θ-Al<sub>2</sub>O<sub>3</sub> in C2/m, missing oxygen atom next to gallium on the aluminum site, minimum-energy configuration at every charge state; DFT-HSE06 (remark: its two charges lie on unlike sites or axes; not checked against measurements); transition level above valence band (-1/-2) 6.41 eV; pressure coefficient of the transition level's height above the valence band (-1/-2) 43 meV/GPa; pressure coefficient of the transition level's depth below the conduction band (-1/-2) 2 meV/GPa
hydrolytic cleavage of the Si–N bond in water, aided by H<sub>3</sub>PO<sub>4</sub>, at a SiF-NH vertex of the otherwise H-capped Si<sub>4</sub>(NH)<sub>6</sub> cage used to model silicon nitride, associative attack at 1 molar etchant, with 3 more water molecules included explicitly; LC-ωPBE-D3(BJ)/SMD//B3LYP-D4 (remark: this method missed its lab check); Gibbs energy of the second intermediate relative to the separated reactants (adduct, 25 °C) -33.4 kJ/mol
α-cristobalite SiO2(101) with 4.9 single silanols per nm², band of the Si-O stretch of O bonded to Si and Y (the lower in wavenumber of 2 such; one mode per cell) at the reacting site after the step Y-O-H* + HfCl4 → Y-O-HfCl3* + HCl (earlier: YCp3 binds at O-H and loses Cp as CpH, then H2O replaces the grafted group's Cp with OH, releasing CpH (twice)), 1.6 nm² cell; DFT-PBEsol (remark: such values missed their lab check in r2SCAN+rVV10; another conformer than in r2SCAN+rVV10; one OH had gained or lost an atom beforehand, which the equation doesn't show; the product may have lower forms); harmonic wavenumber 1002 cm-1
substitutional Nb on the Ta site in amorphous Ta<sub>50</sub>N<sub>32</sub>O<sub>18</sub>, averaged over sites; DFT-r2SCAN (remark: a learned potential made the glass); Bader charge of Nb 1.21 e; Bader volume of Nb 13.3 Å³; magnetic moment of Nb 0 μB; distance from Nb to its nearest atom 2.10 Å
TS for Sn-O bond rupture in Sn(OH)F<sub>2</sub>-OSn(OH)<sub>3</sub> (cluster model of SnO<sub>2</sub>) by aqueous OH⁻, 3 further explicit waters, etchant at 1 mol/L, hydrolysis; at this point: Sn-O breaks; ωB97M-V/SMD//B3LYP-D4; Sn-O Wiberg bond order (bond to the leaving group) 0.05; intrinsic atomic orbital charge on the central Sn 2.03 e; intrinsic atomic orbital charge on the leaving O -0.91 e
reaction Mo(C6H6)2(g) + 13 NH3(g) → MoN(s) + 12 HCN(g) + 39/2 H2(g); RPBE//rev-vdW-DF2 (remark: this method missed its lab check, putting depositions too far uphill); electronic reaction energy 22.94 eV; reaction free energy with each gas at 1 bar (200 °C) 7.19 eV; reaction free energy with each gas at 1 bar (300 °C) 4.84 eV; reaction free energy with each gas at 1 bar (400 °C) 2.43 eV
the aqueous cleavage of the Si-N bond of Si(NH2)(OH)2-N(SiH3)2 (a cluster model of silicon nitride) by F⁻ with NH4⁺, 3 further explicit waters, etchant at 1 mol/L, its parts already together, associative path; ωB97M-V/C-PCM//B3LYP-D4 (remark: this method missed its lab check); Gibbs energy of the third intermediate relative to the separated reactants (adduct, 25 °C) 20.1 kJ/mol; Gibbs energy of the fourth transition state relative to the separated reactants (Si-N breaks, 25 °C) 31.7 kJ/mol; Gibbs energy of the product complex relative to the separated reactants (25 °C) -36.7 kJ/mol
clean InP(110) slab, Si atom (bonded to 3 C and Cl) of intact adsorbed SiMe3Cl, θ = 0.68 nm⁻²; r2SCAN ΔSCF on r2SCAN+rVV10 geometries (remark: not checked against measurements); core-level Si 2p3/2 binding-energy shift (relative to Si bonded to 3 C and Cl in gaseous SiMe3Cl) -0.28 eV; initial-state part of the Si 2p3/2 shift (relative to Si bonded to 3 C and Cl in gaseous SiMe3Cl) 1.06 eV; final-state (screening) part of the Si 2p3/2 shift (relative to Si bonded to 3 C and Cl in gaseous SiMe3Cl) -1.34 eV
Si<sub>2</sub>H<sub>6</sub>* → SiH<sub>3</sub>SiH<sub>2</sub>* + H* on acac-precovered Mo(110) (2.3 acac/nm²), 1.75 nm² cell, acac: acetylacetonate; RPBE//rev-vdW-DF2 (remark: not checked against measurements; it may split as it lands; an adsorbed state may be short-lived; the layer has a lower arrangement that the search missed); reaction energy (each species adsorbed separately) -1.26 eV
CCHCHCC on Al/Ir-terminated IrAl(110) at an initial Al adatom coverage of 15.6 × 10¹⁴ cm⁻², simulation cell of 1.02 nm² in the surface plane; optB88-vdW//rev-vdW-DF2 (remark: the same calculation in rev-vdW-DF2 missed its lab check on clean surfaces; the surface itself rearranges); formation energy (against CH4(g) and H2(g)) 6.60 eV; change in adsorption energy from the clean surface (positive if weaker) -0.40 eV
gallium zinc oxide (amorphous, 1 Ga per 5 Zn), O atom (bonded to 1 Ga and 3 Zn; 2.70 Å from the defect) at an O vacancy holding one H (charge +1; as H on metal; the missing O was bonded to 1 Ga and 2 Zn; nearest metals Ga at 1.7 Å, Zn at 1.9 Å, Zn at 2.1 Å, Ga at 3.2 Å and Zn at 3.2 Å); LAK on r2SCAN geometries (remark: such values missed their lab check; a learned potential made the glass); quadrupole coupling C_Q of ¹⁷O 3.48 MHz
o-HfO<sub>2</sub> in Pca2<sub>1</sub>, interstitial hydrogen atom next to tantalum on the hafnium site, charge -3, spin 1/2, about C1 symmetry, nucleus: Hf with 7 O at 2.04 to 2.27 Å, 3.47 Å from the atom with the most spin; DD-PBE0 on HSE06 geometries (remark: hardly checked against measurements for such a metal; the electron may be partly the host's own; the isotropic part lacks core polarization); isotropic ¹⁷⁷Hf hyperfine coupling a 16.1 MHz; axial ¹⁷⁷Hf hyperfine coupling b (A∥ = a + 2b) 0.25 MHz
amorphous In-Ga oxide (In:Ga = 1:2), O atom (neighbours Ga at 1.90 Å (which has 4 O), Ga at 2.02 Å (6 O), In at 2.08 Å (5 O), In at 2.49 Å (6 O)), defect-free, quenched sample 6, 1 eV broadening, energy scale calibrated to ZnO's measured peak; r2SCAN with half a core hole (remark: such values missed their lab check; a learned potential made the glass); onset of the O K-edge absorption (where the cross-section reaches 0.25 Mb) 532.36 eV; centroid of the O K-edge absorption (over 528 to 548 eV) 539.02 eV; peak energy of the O K-edge absorption (1st of 3 peaks) 534.6 eV; peak energy of the O K-edge absorption (2nd of 3 peaks) 536.3 eV; peak energy of the O K-edge absorption (3rd of 3 peaks) 538.8 eV
reaction Al(CH3CH(CH2)CH3)2(MeCp)* → Al(CH3CH(CH2)CH3)2* + (MeCp)* on Al-terminated D023-ZrAl3(110); rev-vdW-DF2 (remark: this method puts whole depositions too far uphill); reaction energy (each species adsorbed separately) -0.73 eV
Cu(P(CH3)3)(acac) adsorbed on Al-terminated θ-CuAl2(001) precovered with 15.9 Al per nm², 1.83 nm² cell, acac: acetylacetonate; RPBE//rev-vdW-DF2 (remark: the same calculation in rev-vdW-DF2 missed its lab check on clean surfaces; an adsorbed state may be short-lived); adsorption energy (negative if bound) -0.75 eV
single Co atom adsorbed at a close-packed step of Ag(100); r2SCAN+rVV10; energy at the step's foot relative to the terrace -0.378 eV
single tungsten adatom on Cu(111) whose surface layer is a quarter Sb; r2SCAN+rVV10 in VASP (remark: not checked against measurements; the adatom is metastable, as it's lower once it enters or rearranges the surface; functionals disagree on its spin; the added element's arrangement is assumed); hopping diffusion barrier in the easiest direction 0.429 eV
rhombohedral LaAlO<sub>3</sub> in R-3c, arsenic on the lanthanum site; DFT-HSE06; zero phonon line (hole capture at charge -1) 4.07 eV; relaxation energy (hole capture at charge -1) 1.68 eV; mean phonon energy (hole capture at charge -1) 46 meV; lower bound on the Huang Rhys factor (hole capture at charge -1) 36.7; classical barrier to nonradiative capture (hole capture at charge -1) 0.85 eV; emission peak if radiative (hole capture at charge -1) 2.39 eV
the gas-phase oxidative addition Rh(C2H4)Cp + H2S → RhH(C2H4)Cp(SH); ωB97X-D3(BJ); S-H distance (broken bond, in the product) 2.50 Å; S-H Mayer bond order (broken bond, in the product) 0.06; Rh-S distance (new bond in the product) 2.32 Å; Rh-S Mayer bond order (new bond in the product) 0.93; Rh-H distance (new bond in the product) 1.53 Å; Rh-H Mayer bond order (new bond in the product) 0.81
diamond(111), with one H on each top C atom, after adsorbing 1.1 HCl per nm², lateral cell area of 0.88 nm²; RPBE//r2SCAN+rVV10 (remark: a rebuilt layer, which a real surface needn't reach; r2SCAN+rVV10 missed its lab check on level shifts); shift of the vacuum level from the unmodified surface (against the potential deep in the slab) 0.36 eV
Zn<sub>2</sub>SnO<sub>4</sub> (P<sub>4122</sub>) with Ta replacing 12.5% of the Zn atoms, i.e. 3.1×10²¹ Ta atoms per cm³, r2SCAN cell dimensions of the dopant-free crystal, periodic neutral dopants on 6-coordinate sites with O ligands, local point group 1, spin-orbit effects excluded; HSE06 on r2SCAN geometries (remark: not checked against measurements; the conduction band edge is ill-defined); shift on doping of the lowest level into which the conduction band edge splits (majority spin) -1.684 eV; spectral weight of the lowest level into which the conduction band edge splits (majority spin) 42 %; shift on doping of the second-lowest level into which the conduction band edge splits (majority spin) 0.843 eV; spectral weight of the second-lowest level into which the conduction band edge splits (majority spin) 47 %
zinc-blende ZnS, nitrogen on the sulfur site, charge -1, atom: S with 4 Zn at 2.32 to 2.42 Å, 3.7 Å from the defect; r2SCAN ΔSCF (remark: such values missed their lab check, which had only other elements); core-level S 2p binding-energy shift (relative to the perfect crystal) -0.48 eV; initial-state part of the S 2p shift (relative to the perfect crystal) -0.46 eV; final-state (screening) part of the S 2p shift (relative to the perfect crystal) -0.02 eV
hafnon (HfSiO<sub>4</sub>), silicon-on-hafnium antisite defect next to fluorine on the oxygen site, minimum-energy configuration at every charge state; DD-r2SCAN (remark: not checked against measurements); relaxation volume (charge -1, Fermi level at the valence band top) 8.6 Å³; relaxation volume (charge -1, Fermi level at the conduction band bottom) 4.7 Å³; slope of the formation energy with tensile biaxial strain in the (001) plane (charge -1, Fermi level at the valence band top) -147 meV/%; slope of the formation energy with tensile strain under uniaxial stress along [100] (charge -1, Fermi level at the valence band top, minimum over orientations) -74 meV/%; slope of the formation energy with tensile strain under uniaxial stress along [100] (charge -1, Fermi level at the valence band top, maximum over orientations) -64 meV/%
Hf(HF)NF2 on the Hf/N-terminated (100) surface of HfN; r2SCAN+rVV10//rev-vdW-DF2 (remark: the same calculation in rev-vdW-DF2 missed its lab check); formation energy (against Hf(s), HF(g), NH3(g) and H2(g)) -6.61 eV